First-principles data

Calculations on the (001) facet of TiGe$_{2}$O$_{6}$ [C2/c, no. 15] (7.9-Å-thick slab) with DFT-PBEsol (remark: doubtful: the gap is so narrow that the bands may be crossed or inverted) yield a calculated smallest direct gap of 0.046 eV.